First-principles data

Formula	Space group	Case	Method	Remark	Result
ordered Cd0.2Zn0.8S	Imm2	(100) surface plane, 3.8-Å-thick slab	hybrid DFT (HSE06)	-	E_surf 0.34 J/m^2
HfTe2Cl2	C2/m	(001) surface, 12.9 Å film	DFT (PBEsol)	-	mean NN distance 2.597 angstrom; film thickness t from the outermost nuclear positions 11.51 angstrom; minimum interatomic distance 2.518 angstrom
As	P-3m1	neutral As interstitial, 36-atom cell, from the pure elements	r2SCAN+D4	-	formation energy 1.98 eV
Mn6FeCo	P4/mmm	Cu substituting for Co, 1 in 4	DFT (PBEsol)	doubtful	a-axis lattice constant 4.930 angstrom; c lattice constant 3.458 angstrom; mean dopant–neighbour distance over the 12 closest atoms 2.485 angstrom; relative change in volume per atom 0.507 %
Ba3MgY3Se8	R-3m	P substituting for Se (6-fold site), 1 in 16	DFT (r2SCAN)	-	substitution energy E_sub 0.76 eV
Ti2RhSi2	P4/mbm	(100) surface, 9.1 Å film	DFT (PBEsol)	-	density of states N(E) averaged over approximately EF ± 0.2 eV 0.596 states/eV per atom
Ca-Mg-Al compound Ca5Mg4Al	P4/mmm	(101) surface plane, 7.6-Å-thick slab	DFT (PBEsol)	-	E_surf 0.77 J/m^2
ZrSn4S7Se3	P3m1	As_Se center (site 1 of 3), 1 in every 9 substituted	vdW-DF-cx	doubtful	total spin moment ms of the cell 0.005 Bohr magnetons; largest local magnetic moment (spin contribution) 0.001 Bohr magnetons
Li-Tl compound Li3Tl	Fm-3m	Sn_Tl center, 1 in every 8 substituted	DFT (r2SCAN)	doubtful	mean dopant–neighbour distance over the 8 closest atoms 2.841 angstrom; relative change in volume per atom -0.443 %
MnFe3Si4	R3	Ge substituting for Si (next to 6 Fe, 1 Mn and 6 Si), 1 in 16	DFT (r2SCAN)	doubtful	substitution energy E_sub 0.89 eV
Zr-In-Al compound ZrInAl2	I-4m2	(100) surface plane, 4.0-Å-thick slab	hybrid DFT (HSE06)	-	E_vac − EF 4.13 eV
beryllium zinc telluride Be3ZnTe4	P-43m	S_Te center, 1 in every 32 substituted	PET-OMAD-S (machine-learned potential)	-	substitution energy E_sub -0.85 eV
lithium iron nitride LiFeN	Pmn2_1	-	hybrid DFT (HSE06)	doubtful: it includes the strain energy of another functional's geometry	formation energy per atom 0.12 eV/atom
iridium germanide IrGe	Pnma	-	HSE03	-	density of states N(E) averaged over approximately EF ± 0.2 eV 0.455 states/eV per atom
NaTl2CrCl6	P-3m1	(11-20) surface, 13.8 Å film	DFT (r2SCAN)	-	E_vac − E_CBM 4.50 eV
corundum-type V2O3	R-3c	(11-20) surface, 9.5 Å film	r2SCAN+D3(BJ)	-	density of states N(E) averaged over approximately EF ± 0.2 eV 0.357 states/eV per atom; spin polarisation in the vicinity of the Fermi level 100 %; largest local magnetic moment (spin contribution) 1.838 Bohr magnetons
TiCuGeSi	P4/nmm	-	PET-OMat-S (machine-learned potential)	-	C44 90.78 GPa; VRH Poisson's ratio 0.251; isotropic aggregate VP 6.009 km/s; transverse wave speed cT in a polycrystalline solid 3.466 km/s; θD from the mean sound velocity 471.0 K
Ag-In compound Ag3In	Pmmn	(100) surface plane, 9.4-Å-thick slab	DFT (LDA)	doubtful: it includes the strain energy of another functional's geometry	E_surf 1.08 J/m^2
Cs2PdTe2	C2/m	-	DFT (r2SCAN)	-	volume 39.1 A^3/atom
BiSF	Pnma	ultrathin sheet, 2-layer slab	rVV10	-	VBM depth below vacuum 6.16 eV
La-Y-Au compound LaYAu4	P4/mmm	(110) surface plane, 10.6-Å-thick slab	hybrid DFT (HSE06)	-	E_vac − EF 3.34 eV
Mo-Pt-Cu compound MoPt2Cu	P4/mmm	(110) surface plane, 7.8-Å-thick slab	DFT (PBEsol)	-	E_vac − EF 5.03 eV
strontium calcium oxide Sr5CaO6	C2/m	(010) surface plane, 5.4-Å-thick slab	HSE12	-	calculated lowest direct bandgap 2.392 eV
ordered InAs0.2Sb0.8	C2/m	neutral V_Sb center (site 1 of 2), pure-element reservoirs, 30-atom supercell	SOGGA	doubtful: it includes the strain energy of another functional's geometry	formation energy 0.53 eV